First-principles data

With r²SCAN molecular dynamics, we obtain for one impact of a neutral 15 eV Ar atom on TiN(100) surface without adsorbates (normal impact on a slab at 0 K, aimed 0.1 Å off center in the widest gap between top atoms, with top N atoms 1.40 and 1.58 Å off the incident axis, signed depth from the topmost host atom, negative outward) (remark: one trajectory, not a mean) a PE gain (t = 66.1 fs) of 9.79 eV, a PE gain (t = 85.8 fs) of 8.49 eV, a PE gain (t = 102.6 fs) of 4.70 eV, a PE gain (t = 116.6 fs) of 5.23 eV, a PE gain (t = 130.7 fs) of 4.12 eV and a PE gain (t = 144.7 fs) of 4.29 eV. With transition-state theory on RPBE//r²SCAN+rVV10, we obtain for the ligand transfer F* + SiHCl(CH3)2 → Cl* + SiHF(CH3)2, which hands Cl to a top Pb atom (originally bonded to 7 F) on β-PbF2(111) (1.35 nm² cell) (remark: r2SCAN+rVV10 missed its lab check on barriers) a log10 r (r in s⁻¹ per free site) from the gas phase at 1 Torr, 150 °C of -10.7, a log10 r (r in s⁻¹ per free site) from the gas phase at 1 Torr, 250 °C of -8.6 and a log10 r (r in s⁻¹ per free site) from the gas phase at 1 Torr, 350 °C of -7.2. Calculations on an F atom (bonded to As of the surface) of reacted ClF3 (split into Cl (on As), F (on As) and 2 × F (on Ga)) on bare (110) face of GaAs (adsorbed at a surface density of 0.74 × 10¹⁴ per cm²) with r²SCAN+rVV10 (remark: other products may be lower) yield a bond length between adsorbate F and surface As of 1.78 Å and a height above the topmost non-hydrogen atom of the adsorbate-free surface of 2.8 Å. Calculations on an ordered monolayer of the phosphonic acid C6H7O3P (R-PO(OH)2 → RPO3H* + ½ H2, R = phenyl) on (110) face of bare niobium (molecular coverage 4.34 nm⁻², 2 per periodic cell) with r²SCAN+rVV10 on rev-vdW-DF2 geometries (remark: this kind of calculation missed its lab check; such changes were mostly too negative) yield a Φ<sub>coated</sub> − Φ<sub>uncoated</sub> of -2.68 eV. With RPBE at r²SCAN's lattice, we obtain for substitutional Mg on the Si site adjacent to substitutional P on the C site in 4H-SiC (polytype 4H, +1 charge state, near-C_3v site symmetry) (remark: the ground state's spin is unsure) an average Mg–C bond length (3 bonds of the defect Mg, 96-site supercell, single k-point) of 2.068 Å. Calculations on the reaction Sr(C2H5)2* → Sr vacancy + Sr(C2H5)2(g) at a top Sr atom (originally bonded to 7 F) on SrF2(111) (1.29 nm² cell) with HSE06-D3(BJ)//r²SCAN+rVV10 (remark: not checked against measurements) yield an energy required for desorption of the etch product of 5.97 eV. With optB86b-vdW, we obtain for a parallel-stacked heterobilayer of PtS<sub>2</sub> on GaS sliding from the AbbA BcA to the AbbA CaB configuration (sites labeled bottom to top, uppercase for anions and lowercase for cations, strained to the same lattice parameter) (remark: not checked against measurements; this method probably binds layers somewhat too strongly) an interlayer binding energy (in AbbA BcA stacking) of 20.78 meV/Å², an energy barrier for interlayer sliding away from AbbA BcA stacking of 19.25 meV per unit cell, a sliding barrier per area (out of AbbA BcA stacking) of 1.746 meV/Å² and a sliding activation energy out of AbbA CaB stacking of 15.68 meV per unit cell. With ωB97M-V//r²SCAN+rVV10, we obtain for the ligand transfer O* + Hacnac → O-H* + acnac* (acnac = 4-iminopent-2-en-2-olate), which hands acnac to a top Mg atom (originally bonded to 5 O) on bare MgO(100) (1.41 nm² cell) (remark: not checked against measurements; the ligand ends on another atom) an activation energy E<sub>a</sub>, referenced to the adsorbed state of 0.49 eV, a transition-state energy vs. reactants at infinite separation of -0.67 eV, a reverse barrier of 0.19 eV and an overall energy barrier (largest energy rise from any state to any later state) of 0.49 eV. Calculations on one impact of a neutral 15 eV Ar atom on bare Ge(100)-p(2×2) surface with asymmetric dimers (normal incidence, aimed at a point 0.1 Å from the middle of the widest gap between the top atoms, trajectory passing 1.88 Å from a Ge atom 1.6 Å below the top and 0.26 Å from a Ge atom 3.0 Å below the top, slab at 0 K, depth measured down from the host's highest atom, negative above it) with r²SCAN molecular dynamics (remark: one trajectory, not a mean) yield a total kinetic energy of the slab atoms after 220.3 fs of 1.63 eV and a total kinetic energy of the slab atoms after 556.3 fs of 3.04 eV. With binary-encounter-Bethe (BEB) theory on G0W0 levels//ωB97X-D3(BJ), we obtain for gaseous YCl2(OiPr) (name: dichloro(isopropoxo)yttrium) (remark: not checked against measurements) an electron-impact TICS at 100 eV of 21.0 Å², an electron-impact TICS at 200 eV of 16.6 Å², an electron-impact TICS at 500 eV of 9.65 Å² and an electron-impact TICS at 1000 eV of 5.83 Å². With r²SCAN+rVV10, we obtain for the etch step (*Si)(*SiF)SiF2 + Cl(g) → (*Si)SiClF2 + *SiF• (Cl• breaking the Si-Si chain bond; once the site has reacted with 1 F2) on Si(110) with one F bonded to every outermost Si atom (surface unit cell of 1.25 nm²) a bond distance of the new Si–Cl bond in the final state of 2.03 Å. Calculations on Si on Hf's site next to Ti on Hf's site in HfSiO4 in I41/amd (charge +1, spin 1/2, about C1 symmetry, nucleus: Si with 5 O at 1.72 to 1.85 Å and 1 Si at 2.53 Å, part of the defect, 3.05 Å from the atom with the most spin) with HSE06 (remark: the isotropic part lacks core polarization) yield a Fermi-contact hyperfine coupling a for silicon-29 of 1.79 MHz and an anisotropic ²⁹Si hyperfine constant b (A∥ = a + 2b) of -0.42 MHz. With HSE06, we obtain for Ti on Hf's site next to interstitial N in monoclinic HfO2 in P21/c (charge +2, spin 1/2, about C1 symmetry, nucleus: O with 1 N at 1.35 Å, 1 Ti at 2.18 Å and 2 Hf at 2.30 to 2.43 Å, 1.35 Å from the atom with the most spin) a ¹⁷O Fermi contact term of -16.6 MHz, an anisotropic ¹⁷O hyperfine coupling constant b (A∥ = a + 2b) of -25.7 MHz, a quadrupolar coupling constant χ of oxygen-17 of -11.2 MHz, an EFG asymmetry parameter η of 0.25, a spin-up minus spin-down electron count in the atom's Voronoi cell of 0.134 electrons and a l = 0 projected spin population in the atom's PAW sphere of 0.002 electrons. With ωB97M-V/SMD//B3LYP-D4, we obtain for the oxidation of the Si–H bond in the silicon cluster model Si(SiH<sub>3</sub>)<sub>2</sub>(OH)–H by aqueous H<sub>2</sub>SO<sub>5</sub> (multi-step oxidation pathway, 3 extra explicit waters, 1 mol L⁻¹ pre-associated etchant) (remark: this method missed its lab check) an electronic energy of the reactant complex relative to the isolated reactants of -41.7 kJ mol⁻¹, a relative electronic energy of TS1 (Si–O formation and 2 H transfers, separated reactants taken as zero) of 15.9 kJ mol⁻¹, an electronic energy ΔE of the addition intermediate referenced to the free reactants of -8.7 kJ mol⁻¹, an electronic energy of the second transition state relative to the separated reactants (H-O forms, Si-H breaks, O-O breaks and 2 H transfers) of 70.4 kJ/mol and an electronic energy of the post-reactive complex measured from the reactants at infinite separation of -488.9 kJ mol⁻¹. Calculations on the fragmentation of adsorbed Mo(C<sub>6</sub>H<sub>6</sub>) into one Mo adatom and adsorbed C<sub>6</sub>H<sub>6</sub> on Mo(321) already carrying 16.2 O adatoms per square nanometer (1.11 nm² surface supercell) with harmonic transition-state theory on r²SCAN+rVV10//rev-vdW-DF2 (remark: the same calculation in rev-vdW-DF2 missed its lab check on clean surfaces' barriers; the surface itself rearranges; the layer rearranges into a higher form than its reference, and a lower one may exist; a lower path may have been missed; only an estimate, as no saddle converged) yield a log10 of the reverse rate constant in s⁻¹ at 300 °C, per site at unit coverages of 12.3. Calculations on an O atom (in C4H12NO3Si; bonded to H and O; donating an H bond to O) of the adsorbed product of the step O-SiH2(NEt2)* + O3 → O-SiH(NEt2)(OOOH)* (earlier: SiH2(NEt2)2 binds at O-H and loses NEt2 as HNEt2) on α-cristobalite SiO<sub>2</sub> (101) with silanol number α<sub>OH</sub> = 4.9 nm⁻² (single silanols) (adsorbed at a surface density of 0.61 × 10¹⁴ per cm²) with r²SCAN ΔSCF on r²SCAN+rVV10 geometries (remark: its lab check passed, but had no case like this; the product may have lower forms; less sure, as electrons probably drifted into a level that the hole pulls down) yield an O 1s BE (vs. E<sub>vac</sub> of the adsorbate-free surface, one-point calibration to experiment) of 539.85 eV, a ΔE<sub>B</sub>(O 1s) relative to the substrate line of 1.88 eV and a final-state relaxation term in BE(O 1s) − BE(substrate O 1s) of -0.06 eV.